DFT results

Crystal, Space group, Case, Theory, Surface energy [J/m2]
Fe3Sn4, C2/m, (510) surface, r²SCAN, 0.99
cubic Ni4TiGeO8, F-43m, (1 0 0)-oriented surface, r²SCAN, 1.44
orthorhombic La2Rh5B4, Fmmm, (0 1 0)-oriented surface, r²SCAN, 1.59
cubic Dy4NiHg, F-43m, "(3 3 1)-oriented surface, no spin", r²SCAN, 1.21
orthorhombic Mn13Fe3, Amm2, (0 1 3)-oriented surface, r²SCAN, 1.88
MnP-type iron(III) phosphide, -, (2 1 0)-oriented surface, r²SCAN, 1.76
tetragonal Fe3Co4, I4/mmm, (1 0 7)-oriented surface, r²SCAN, 2.68
tetragonal tungsten silicide, I4/mmm, (0 0 1)-oriented surface, r²SCAN, 2.68
calcium-ferrite-type CaGa2O4, -, (1 0 0)-oriented surface, r²SCAN, 1.30
trigonal Zn3MnS4, P3m1, (11-20)-oriented surface, r²SCAN, 0.52
rhombohedral Zn3Al2S6, R3, (10-10)-oriented surface, r²SCAN, 0.65
PH4Br, P4/nmm, (221) surface, r2SCAN+rVV10, 0.33
hexagonal Th3TlC2, P6_3/mmc, (0001)-oriented surface, r²SCAN, 0.95
hexagonal Th2NiP2, P6_3/mmc, "(10-14)-oriented surface, no spin", r²SCAN, 1.47
Na13Pb2, P-1, (023) surface, r²SCAN, 0.29
orthorhombic Ga(SH)S, Pna2_1, (1 0 0)-oriented surface, r²SCAN, 0.27
ThPd3, Pm-3m, (110) surface, r²SCAN, 1.39
hexagonal Nb2Mn3Ni, P6_3/mmc, (21-30)-oriented surface, r²SCAN, 2.35
orthorhombic Ga2AlN3, Cmc2_1, (0 1 0)-oriented surface, r²SCAN, 2.04
NaN3, R-3m, (11-20) surface, r²SCAN, 0.25
orthorhombic Sc6Ni2In, Immm, "(1 0 0)-oriented surface, no spin", r²SCAN, 1.39
Ti3SnO8, Cmmm, (100) surface, r2SCAN+U+rVV10, 0.98
cubic Ti3Zn3C, Fd-3m, (1 1 0)-oriented surface, r²SCAN, 2.16
monoclinic Sb4As2Se3, C2/m, (2 0 -1)-oriented surface, r2SCAN+rVV10, 0.30